First-principles data

## Zr$_2$NiSi$_2$ [C2/m]
r²SCAN results
mean imaginary part of the interband dielectric function from 800 to 2500 nm: 28

## Ni$_3$Rh [C2/m]
r²SCAN results
formation energy per atom: 0.0 eV/atom

## La4InGe [P21/m]
r²SCAN results
saturation magnetisation μ_0M_s: 0.033 T
degree of spin polarisation at the Fermi energy: 27 %

## Rb2CaNiF6 [Fm-3m]
r2SCAN+U results
magnetization M: 0.0 Bohr magnetons per atom

## NaInSi2O6 [C2/c]
r²SCAN results
Pugh's ratio B/G: 1.94
longitudinal sound velocity: 6.71 km s⁻¹
S-wave velocity V$_S$: 3.71 km s⁻¹
average elastic wave velocity v$_m$: 4.13 km s⁻¹
θ$_D$: 543 K
glass limit of κ$_{lat}$: 1.5 W/m-K

## La$_4$AsSe$_3$ [I4/mmm]
r2SCAN+rVV10 results
occupied As 4p band centre relative to E$_F$: -2.78 eV
number of electrons in occupied 4p states per Se atom: 4.5
occupied Se 4p band centre relative to E$_F$: -4.40 eV

## LiAgTcF6 [P-31c]
r²SCAN results
energy above the convex hull: 12 meV per atom
crystal binding energy relative to isolated atoms: 4.15 eV/atom
ρ$_{calc}$: 4.38 g cm⁻³

## K$_2$IrAgH$_6$ [P-3m1]
HSE results
calculated E$_{gap}$: 3.8 eV

## LaWN$_3$ [R3c]
r²SCAN results
m$_e$* (DOS): 3.1 m_0
electron effective density of states (Nc) at 300 K: 1.4e+20 cm^-3
energy difference between the first and second conduction bands: 0.00 eV
hole effective mass: 1.4 m_0
density of states effective mass of holes: 3.2 m_0
effective density of states for holes at T = 300 K: 1.5e+20 cm^-3

## BaLaMn$_2$Se$_5$ [P4/mmm]
r2SCAN+rVV10 results
La quadrupolar coupling constant C$_Q$ (absolute value): 11.4 MHz
max. NQR freq. (La): 2.45 MHz
EFG V$_{zz}$ (Mn): -0.27 ×10²¹ V/m²
quadrupole asymmetry parameter for manganese: 0.00
Mn quadrupolar coupling constant C$_Q$ (absolute value): 2.18 MHz
max. NQR freq. (Mn): 0.653 MHz

## Cu$_3$GaGe [Pmmn]
r²SCAN results
number of electrons in occupied 3d states per Cu atom: 9.7
occupied Cu 3d band centre relative to E$_F$: -3.83 eV
number of electrons in occupied 4s states per Ga atom: 1.4
occupied Ga 4s band centre relative to E$_F$: -7.12 eV
number of electrons in occupied 4p states per Ga atom: 2.6
occupied Ga 4p band centre relative to E$_F$: -4.25 eV

## TaVW$_6$ [Cmmm]
r²SCAN results
modulus of rigidity (G): 129 GPa
elastic modulus (E): 337 GPa
Poisson ratio: 0.31
ρ$_{calc}$: 17.6 g cm⁻³
B: 291 GPa
elastic anisotropy index Aᵁ: 0.09

## Ba2Sr2Sn15 [R-3m]
r²SCAN results
NN Sn–Sn separation: 3.05 angstrom
NN Sr–Sn separation: 3.24 angstrom
NN Ba–Sn separation: 3.64 angstrom

## YMnW$_2$O$_8$ [P1]
HSE results
calculated E$_{gap}$: 1.7 eV

## spinel-type HgAl$_2$Se$_4$
HSE results
calculated smallest valence-to-conduction band separation at the same k-point: 1.40 eV
calculated band gap in the presence of spin-orbit coupling: 1.26 eV
calculated min. direct gap (incl. SOC): 1.26 eV

## SrMg$_4$Al [Pmma]
r²SCAN results
Al quadrupolar coupling constant C$_Q$ (absolute value): 4.08 MHz
max. NQR freq. (Al): 1.23 MHz

## Sc$_2$Pd$_2$Zn [Immm]
r²SCAN results
remark: metallic, and in good metals electrons carry most of the heat
electronic contribution to the thermal conductivity at 300 K (Wiedemann–Franz law): 27 W/m-K
Pugh's ratio B/G: 3.24
longitudinal sound velocity: 4.87 km s⁻¹
S-wave velocity V$_S$: 2.28 km s⁻¹
average elastic wave velocity v$_m$: 2.56 km s⁻¹
θ$_D$: 291 K
glass limit of κ$_{lat}$: 0.76 W/m-K

## RaHf(AsO$_4$)$_2$ [C2/m]
r²SCAN results
number of electrons in occupied 5d states per Hf atom: 1.7
VBM-referenced center of mass of the occupied Hf 5d partial DOS: -3.31 eV
number of electrons in occupied 4s states per As atom: 0.5
VBM-referenced center of mass of the occupied As 4s partial DOS: -7.97 eV
number of electrons in occupied 4p states per As atom: 1.2
VBM-referenced center of mass of the occupied As 4p partial DOS: -4.31 eV

## Ba$_3$Al$_2$Si$_4$ [C2/m]
r²SCAN results
second-order elastic constant C$_{46}$: -6.9 GPa

## Ag$_3$Sb$_4$Te$_8$ [C2/m]
r2SCAN+rVV10 results
NN Ag–Te separation: 2.94 angstrom
NN Sb–Te separation: 3.00 angstrom

## Sr6Ag5In [Immm]
r²SCAN results
formation energy per atom: -0.3 eV/atom

## Ca2Au3InGa4 [P-4m2]
r²SCAN results
atomic volume: 21 Å³ per atom

## RbZrS$_2$F [P2$_1$/m]
r2SCAN + SOC results
r²SCAN bandgap including SOC: 2.07 eV

## CaGaB$_3$O$_7$ [Cmme]
r2SCAN shifted to the HSE06 gap results
index of refraction for a-polarized light (589 nm): 1.73
refractive index n$_b$ at 589 nm: 1.75
refractive index along the c axis at 589 nm: 1.76

## RbLaMgSe3 [Cmcm]
r2SCAN+rVV10 results
EFG V$_{zz}$ (Rb): 0.24 ×10²¹ V/m²
quadrupole asymmetry parameter for rubidium: 0.00
Rb quadrupolar coupling constant C$_Q$ (absolute value): 0.788 MHz
max. NQR freq. (Rb): 0.394 MHz
EFG V$_{zz}$ (La): 8.40 ×10²¹ V/m²
quadrupole asymmetry parameter for lanthanum: 0.37

## Co$_4$ZnGe$_6$ [I-42m]
r²SCAN results
number of electrons in occupied 4p states per Ge atom: 2.8
occupied Ge 4p band centre relative to E$_F$: -4.22 eV

## NaAgIrF6 [P-31c]
r2SCAN shifted to the HSE06 gap results
long-wavelength refractive index: 1.78
ε$_{inf}$: 3.17
index of refraction at 589 nm: 1.89
birefringence in the long-wavelength limit: 0.186
birefringence value (Δn) at λ = 589 nm: 0.203
photon energy hν at the 1 per micron onset of direct absorption: 1.81 eV

## Zr$_2$MoAg [P4/mmm]
r²SCAN results
modulus of rigidity (G): 33.5 GPa
elastic modulus (E): 92.3 GPa
Poisson ratio: 0.38
ρ$_{calc}$: 8.24 g cm⁻³
B: 122 GPa
elastic anisotropy index Aᵁ: 0.42

## YIr$_2$Ge$_2$ [P4/nmm]
r²SCAN results
average QTAIM atomic volume of Y: 15.0 Å^3
average QTAIM atomic volume of Ir: 22.4 Å^3
average QTAIM atomic volume of Ge: 14.4 Å^3

## NbPt$_9$Zn$_2$ [P4/mmm]
r²SCAN results
L*: 85
CIELAB a*: -2
color parameter b*: 2
CIELAB chroma C*: 3

## C15 HfW$_2$ [Fd-3m]
r²SCAN results
calculated E$_{gap}$: 0.0 eV

## ordered BaSr$_{1.5}$Ca$_{0.5}$MgSi$_2$O$_8$ [P3m1]
r²SCAN results
second-order elastic constant C$_{11}$: 194 GPa
second-order elastic constant C$_{12}$: 73.2 GPa
second-order elastic constant C$_{13}$: 49.8 GPa
second-order elastic constant C$_{33}$: 270 GPa
second-order elastic constant C$_{44}$: 57.9 GPa
second-order elastic constant C$_{14}$: -4.4 GPa